Calculated properties

Calculations on monoclinic Al₂ZnGeN₄ (Pm) with HSE06 yield a lowest Γ-point phonon frequency excluding acoustic modes (imaginary reported as negative) of 145.7 cm⁻¹.
When unstrained Ga2O3 (β, C2/m) is measured, the thermal conductivity is 21 W/(m K). Calculations on β-Ga2O3 (C2/m) (-1% uniaxial strain along [010]) with PBEsol yield a lowest Γ-point phonon frequency excluding acoustic modes (imaginary reported as negative) of 106.4 cm⁻¹, a Tr(κ_L)/3 at 300 K of 17.77 W/m-K and an orientation-averaged phonon thermal conductivity at 300 K for isotopically pure material of 17.95 W/m-K.
With HSE06+BSE, we obtain for monoclinic HfMgSiO₅ (Cc) a binding energy of the lowest zero-momentum exciton of 0.857 eV, an optical gap (lowest bright exciton) of 5.494 eV and an index of refraction n at a wavelength of 589 nm accounting for electron-hole attraction of 1.885.
Calculations on rhombohedral MgBa₃O₄ (R3̄c) with PBEsol yield a ΔE_f of -2.5 eV atom⁻¹.
With GFN1-xTB (tight binding), we obtain for orthorhombic GeSi₉C₂ (Pmm2) an average volume per atom of 18 Å³ per atom.
With optB88-vdW, we obtain for tetragonal CuNa₂RbS₂ (I4/mmm) (remark: doubtful) a reciprocal of the direction-averaged inverse hole effective mass of 1.559 m_0.
Calculations on tetragonal Al₇AuLa₂ (P4mm) with HSE06 yield a ΔE_f of -0.6 eV atom⁻¹.
Calculations on monoclinic Cu₈WCr (P2/m) with r2SCAN+rVV10 yield a ΔE_f of 0.2 eV atom⁻¹.
Calculations on orthorhombic Zn₂Mg₂S₃Te (Amm2) with HSE06 yield a lowest Γ-point phonon frequency excluding acoustic modes (imaginary reported as negative) of 54.00 cm⁻¹.
With PET-OMat-S (machine-learned potential), we obtain for rhombohedral Cd₃Mg₂S₅ (R3̄m) a lowest Γ-point phonon frequency excluding acoustic modes (imaginary reported as negative) of 52.57 cm⁻¹.
Calculations on tetragonal Si₅CGe₄ (I4̄m2) with rMS-RPBEl yield an average DOS within approximately ±0.2 eV of the Fermi level of 0.033 states/eV per atom.
With r2SCAN, we obtain for CdMg2ZnSeTe3 (Amm2) an average volume per atom of 31 Å³ per atom.